Task: estimate the DFT-r2SCAN result for a Ga atom (bonded to 4 O; 3.27 Å from the defect) at interstitial H (charge -1; as H on metal; nearest metals Ga at 1.6 Å, Zn at 2.5 Å, Zn at 3.0 Å, Zn at 3.1 Å and Zn at 3.2 Å) in amorphous Ga-Zn mixed oxide with a molar Ga-to-Zn ratio of 2:1 (remark: not checked against measurements; a learned potential made the glass; usually not the lowest form at this charge; without the cell's charged background, about 0.2 eV higher per unit of positive charge; with the core hole its sign may differ).
Answer: initial-state ΔBE(Ga 1s) vs. the Ga mean in the defect-free film 0.28 eV and initial-state Ga 1s core-level binding energy shift relative to the same atom in the defect-free structure 0.21 eV